DFT results

Zn incorporated on the Cu sublattice (ZnCu) in Cu2 In1 O4 Sc1 in P-3m1, #164 (12.5% Zn) was studied in revPBE (remark: doubtful), where its net magnetic moment of the simulation cell (spin only) equals 0.000 μ_B and its largest local magnetic moment (spin contribution) equals 0.000 μ_B.

Within TPSS, I incorporated on the Se sublattice (ISe) (next to 3 Hf) in Hf1 Se4 Sn1 in P-3m1, #164 (1 in 16) (remark: doubtful) is found to have a net magnetic moment of the simulation cell (spin only) of 0.333 μ_B and a largest local magnetic moment (spin contribution) of 0.059 μ_B.

Within DFT (PBEsol), Sb substituting for S in sulvanite-type Cu3TaS4 in P-43m (1 in 16) (remark: doubtful) is found to have a net magnetic moment of the simulation cell (spin only) of 0.489 μ_B and a largest local magnetic moment (spin contribution) of 0.050 μ_B.

Within DFT (PBE), Mo incorporated on the Nb sublattice (MoNb) (site 1 of 2) in Li1 Na1 Nb2 O6 in R3, #146 (1 in 8) (remark: doubtful: the moment doesn't fit the electron count, so bands are partly filled on this k-mesh) is found to have a net magnetic moment of the simulation cell (spin only) of 0.778 μ_B and a largest local magnetic moment (spin contribution) of 0.520 μ_B.

Within optB88-vdW, Br incorporated on the Te sublattice (BrTe) (site 2 of 2) in Ga8 S1 Se5 Te2 in P3m1, #156 (16.7% Br) (remark: doubtful) is found to have a net magnetic moment of the simulation cell (spin only) of 0.264 μ_B and a largest local magnetic moment (spin contribution) of 0.030 μ_B.

Within DFT (PBEsol), the neutral As self-interstitial (As_i) in CuAu-ordered InAlAs2 in P-4m2, #115 (32-atom cell) (remark: doubtful: the moment doesn't fit the electron count, so bands are partly filled on this k-mesh) is found to have a net magnetic moment of the simulation cell (spin only) of 0.796 μ_B and a largest local magnetic moment (spin contribution) of 0.205 μ_B.

Within PW91, a neutral K vacancy (VK) (next to 4 Cl and 2 I) in Cl3 I1 K4 in Pm-3m, #221 (32-atom cell) is found to have a net magnetic moment of the simulation cell (spin only) of 1 μ_B and a largest local magnetic moment (spin contribution) of 0.453 μ_B.

Sb substituting for Pb in BaPbTi2O6 in I4mm (1 in 4) was studied in DFT (PBEsol) (remark: doubtful: the moment doesn't fit the electron count, so bands are partly filled on this k-mesh), where its net magnetic moment of the simulation cell (spin only) equals 0.777 μ_B and its largest local magnetic moment (spin contribution) equals 0.181 μ_B.

A neutral Na vacancy (4-fold site) in NaS2 in I-42d (24-atom cell) was studied in PBEsol+D3(BJ), where its net magnetic moment of the simulation cell (spin only) equals 0.967 μ_B and its largest local magnetic moment (spin contribution) equals 0.068 μ_B.

Within DFT (PBE), a neutral P vacancy (VP) (site 1 of 2) in Al5 As3 P2 in R3m, #160 (40-atom cell) (remark: doubtful: the moment doesn't fit the electron count, so bands are partly filled on this k-mesh) is found to have a net magnetic moment of the simulation cell (spin only) of 0.778 μ_B and a largest local magnetic moment (spin contribution) of 0.043 μ_B.

Within DFT (PBEsol), C incorporated on the N sublattice (CN) (next to 2 Ge and 2 Si) in Ge3 N8 Si3 in R-3m, #166 (3.12% C) is found to have a net magnetic moment of the simulation cell (spin only) of 1 μ_B and a largest local magnetic moment (spin contribution) of 0.275 μ_B.

As incorporated on the S sublattice (AsS) (site 1 of 3) in Hf2 S6 Zr1 in P-3m1, #164 (1 in 24) was studied in PBE+D3(BJ) (remark: doubtful: the moment doesn't fit the electron count, so bands are partly filled on this k-mesh), where its net magnetic moment of the simulation cell (spin only) equals 0.624 μ_B and its largest local magnetic moment (spin contribution) equals 0.107 μ_B.

N incorporated on the O sublattice (NO) (2-fold site) in Cr1 O3 Zr1 in Pnma, #62 (8.33% N) was studied in LAK (remark: not the ground state), where its net magnetic moment of the simulation cell (spin only) equals 15 μ_B and its largest local magnetic moment (spin contribution) equals 3.634 μ_B.

Within DFT (PBEsol), As incorporated on the S sublattice (AsS) in a sheet of Br1 Ga1 S1 (12.5% As) (remark: doubtful) is found to have a net magnetic moment of the simulation cell (spin only) of 0.106 μ_B and a largest local magnetic moment (spin contribution) of 0.016 μ_B.

A neutral P vacancy (next to 4 In) in In3GaP3Sb in Pm (32-atom cell) was studied in PBE+D3(BJ) (remark: doubtful), where its net magnetic moment of the simulation cell (spin only) equals 0.000 μ_B and its largest local magnetic moment (spin contribution) equals 0.000 μ_B.

Within PW91, a neutral Zn vacancy in Be3ZnO4 in I-42m (under +0.5% of biaxial strain in the (001) plane, 40-atom cell) is found to have a net magnetic moment of the simulation cell (spin only) of 2 μ_B and a largest local magnetic moment (spin contribution) of 0.218 μ_B.

Within DFT (r2SCAN), a neutral Al vacancy (VAl) (site 1 of 3) in Al3 Lu1 O6 in R3, #146 (40-atom cell) is found to have a net magnetic moment of the simulation cell (spin only) of 3 μ_B and a largest local magnetic moment (spin contribution) of 0.478 μ_B.

Within BLYP, the neutral O self-interstitial (O_i) in Cu2O (copper(I) oxide) in Pn-3m, #224 (24-atom cell) (remark: doubtful: the moment doesn't fit the electron count, so bands are partly filled on this k-mesh) is found to have a net magnetic moment of the simulation cell (spin only) of 1.809 μ_B and a largest local magnetic moment (spin contribution) of 0.353 μ_B.

Ta incorporated on the vanadium sublattice (Ta_V) in F6 K1 Na1 V1 in F-43m, #216 (1 in 4) was studied in DFT (PBEsol), where its net magnetic moment of the simulation cell (spin only) equals 4.001 μ_B and its largest local magnetic moment (spin contribution) equals 1.254 μ_B.

Within r2SCAN0, Li incorporated on the Zn sublattice (LiZn) in Mg3 O4 Zn1 in Pmm2, #25 (under +0.75% of biaxial strain in the (010) plane ({0001} on the underlying hexagonal axes), 1 in 4) (remark: doubtful) is found to have a net magnetic moment of the simulation cell (spin only) of 0.499 μ_B and a largest local magnetic moment (spin contribution) of 0.090 μ_B.

Si incorporated on the Sb sublattice (SiSb) in half-Heusler ZrCoSb in F-43m, #216 (1 in 8) was studied in DFT (PBE) (remark: doubtful), where its net magnetic moment of the simulation cell (spin only) equals 0.345 μ_B and its largest local magnetic moment (spin contribution) equals 0.048 μ_B.

Within DFT (PBEsol), Mo incorporated on the vanadium sublattice (Mo_V) in H3 K1 V1 in Pm-3m, #221 (1 in 8) is found to have a net magnetic moment of the simulation cell (spin only) of 1 μ_B and a largest local magnetic moment (spin contribution) of 2.465 μ_B.

Within DFT (PBE), In substituting for Mo in WMoSSe3 in P3m1 (1 in 4) (remark: doubtful) is found to have a net magnetic moment of the simulation cell (spin only) of 0.000 μ_B and a largest local magnetic moment (spin contribution) of 0.000 μ_B.

A neutral W vacancy (VW) (next to 3 S and 3 Se) in S3 Se1 W2 in P3m1, #156 (24-atom cell) was studied in B3LYP (remark: doubtful: the moment doesn't fit the electron count, so bands are partly filled on this k-mesh), where its net magnetic moment of the simulation cell (spin only) equals 1.5 μ_B and its largest local magnetic moment (spin contribution) equals 0.142 μ_B.